formula	symmetry	method	elastic stiffness coefficient c44 [GPa]	Poisson's ratio (Voigt–Reuss–Hill average)	polycrystalline longitudinal elastic wave velocity vl [km/s]	transverse elastic wave velocity in the polycrystal [km/s]	θD^el [K]
ordered Ti2CS0.5Se0.5	#187	PET-OMat-S (machine-learned potential)	138.4	0.210	7.965	4.826	675.2
BaRh2Sb	#166	PET-OMat-S (machine-learned potential)	12.16	0.339	3.669	1.810	206.4